La2Au4Ga3Al (C222), Zn substituting for Au (site 2 of 3), 1 in 12 by r2SCAN+SOC => average DOS within approximately ±0.4 eV of the Fermi level 0.453 states/eV per atom
Sr-Mg-Sn compound SrMgSn (Pnma, No. 62), (100) facet, 12.1 Å thick film by SCAN+rVV10 (remark: doubtful) => work function φ 4.22 eV
Ti2VIr2CoAl2 (P-4m2) by r²SCAN => average DOS within approximately ±0.4 eV of the Fermi level 0.195 states/eV per atom, spin polarization around the Fermi energy 53.72 %, maximum site-projected spin moment 2.257 Bohr magnetons
S1 Sb3 Te4 Y8 (R-3m, No. 166), tin substituting for antimony (Sn_Sb), substitution level 1/6 by HSE => average DOS within approximately ±0.4 eV of the Fermi level 0.359 states/eV per atom
In5 S3 Sb3 (Pmm2, No. 25) by TM => optical transition energy (median) 3.393 eV
Sr-Ni-In compound SrNi4In2 (I4/mcm, No. 140), lead substituting for indium (Pb_In), substitution level 1/8 by r²SCAN => a-axis lattice constant 7.890 Å, lattice constant c 7.849 Å, average nearest-neighbor distance at the 8-coordinate dopant site 2.697 Å, relative change in mean atomic volume 0.465 %
Ti-Nb-Al compound Ti2NbAl3 (P-3m1, No. 164), tungsten substituting for niobium (W_Nb), substitution level 1/6 by GGA-PBEsol => average DOS within approximately ±0.4 eV of the Fermi level 0.642 states/eV per atom
C2 Co3 O10 Se2 (C2/m, No. 12), neutral cobalt vacancy defect (Vac_Co) (site 2 of 2), supercell of 34 atoms by r²SCAN => mean outward relaxation of the nearest neighbours around the defect 0.154 Å, maximum host-atom displacement 0.457 Å
cesium potassium sodium telluride CsKNa2Te2 (C2/m, No. 12), lead substituting for sodium (Pb_Na), substitution level 1/8 by GGA-PBEsol => total spin moment per cell 1 Bohr magnetons, maximum site-projected spin moment 0.264 Bohr magnetons
Y-Ru-Cu compound Y4RuCu3 (P4/mmm, No. 123), (110) facet, 12.0 Å thick film by LDA => work function φ 2.93 eV
KBr3 (R-3m), Se substituting for Br (2-fold site), 1 in 24 by r²SCAN => energy of substitution 1.38 eV
Ca-Zr-Ir compound CaZrIr2 (P4/mmm, No. 123) by HSE => theoretical electronic band gap 0.00 eV
Ag-Cu compound Ag2Cu3 (P4/nmm, No. 129), (101) facet, 11.3 Å thick film by r²SCAN => work function φ 4.27 eV
niobium chromium silicide Nb4CrSi3, (101)-oriented slab, roughly 9 Å in thickness, outermost Nb sites occupied by Hf by HISS => theoretical electronic band gap 0.00 eV
BaCa2Ti3F18 (Immm) by BEEF-vdW (remark: doubtful: it includes the strain energy of another functional's geometry) => excess enthalpy over a mechanical mixture of Fm-3m BaTiF6 and Fm-3m CaTiF6 16.07 meV atom⁻¹
U-Ni-Zn compound UNi4Zn (F-43m, No. 216), lutetium substituting for uranium (Lu_U), substitution level 1/4 by PET-MAD-S 1.6 (machine-learned potential) => energy of substitution -0.59 eV
Hf7C3 (R-3m), neutral Hf vacancy (site 1 of 4), 30-atom cell by r²SCAN => average DOS within approximately ±0.4 eV of the Fermi level 0.614 states/eV per atom
C2 Ge4 Si5 Sn1 (P3m1, No. 156), neutral germanium vacancy defect (Vac_Ge) (site 2 of 4), supercell of 36 atoms by GGA-PBEsol => average DOS within approximately ±0.4 eV of the Fermi level 0.174 states/eV per atom
Ge1 Mg1 Nb2 O8 (Cm, No. 8), neutral oxygen vacancy defect (Vac_O) (site 2 of 8), 36-site supercell, all Δμ = 0 relative to the elemental phases by GGA-PBEsol => defect formation energy 5.04 eV
Sc-Pd-In compound ScPd2In2 (P-3m1, No. 164), (0001) facet, 5.5 Å thick film by MS-PBEl => surface energy γ 0.96 J m-2
Co-Cu-Al compound Co2CuAl3 (P4/mmm, No. 123), (101) facet, 10.8 Å thick film by HSE (remark: doubtful: the cells may be in different spin or electronic states, so their differences needn't come from the stated change) => average DOS within approximately ±0.2 eV of the Fermi level 0.250 states/eV per atom
Mn-Ga compound Mn5Ga6 (Immm, No. 71), (001) facet, 11.8 Å thick film by HSE => magnetization M 1.75 μB/atom
V9Mo2 (C2/m) by r²SCAN => average DOS within approximately ±0.4 eV of the Fermi level 1.298 states/eV per atom
Br2 Cl4 Cs2 Te1 (I4/mmm, No. 139), neutral bromine vacancy defect (Vac_Br), supercell of 36 atoms by GGA-PBEsol => total spin moment per cell 1 Bohr magnetons, maximum site-projected spin moment 0.311 Bohr magnetons